Simulation summary

Within AM05, substitutional selenium on the nitrogen site (site 3 of 5) in Ga6N5P in #8 (1 of 10 replaced) (remark: doubtful: it includes the strain energy of another functional's geometry) is found to have an energy of substitution of 2.26 eV.
Within DFT (PBE), substitutional antimony on the molybdenum site in NbMoCN in #160 (1 of 7 replaced) (remark: doubtful) is found to have an energy of substitution of 3.63 eV.
Al substituting for Sn in Ag6SnSb in Pmm2 (1 in 4) was studied in DFT (PBE), where its energy of substitution equals -0.05 eV.
Substitutional tellurium on the selenium site (site 4 of 5) in Cd6SSe5 in #8 (1 of 15 replaced) was studied in DFT (PBE), where its energy of substitution equals 0.44 eV.
Substitutional indium on the cadmium site in L12 CdPt3 (1 of 8 replaced) was studied in PET-OMat-S (machine-learned potential), where its energy of substitution equals -0.72 eV.
Within PBE+D3(BJ), substitutional arsenic on the selenium site (site 3 of 4) in NbW2MoSe8 in #187 (1 of 24 replaced) is found to have an energy of substitution of 1.51 eV.
Substitutional arsenic on the nitrogen site (site 1 of 4) in Ga2InN3 in #146 (1 of 12 replaced) was studied in DFT (PBEsol), where its energy of substitution equals 1.47 eV.
Within DFT (PBE), Bi substituting for Te (site 3 of 3) in Rb2TeS in P3 (1 in 9) is found to have an energy of substitution of 1.65 eV.